First-principles data

LAK on r2SCAN geometries predicts that an In atom (bonded to 5 O; 2.53 Å from the defect) at an O vacancy holding one H (charge +1; as H on metal; the missing O was bonded to 3 In and 1 Zn; nearest metals In at 2.1 Å, In at 2.1 Å, In at 2.5 Å, Zn at 2.7 Å and Ga at 3.1 Å) in non-crystalline InGaZnO4 formed by cooling at 3 kelvin per picosecond (remark: such values missed their lab check, which had only other elements; a learned potential made the glass) has a nuclear quadrupole interaction constant C_Q(¹¹⁵In) of 213 MHz.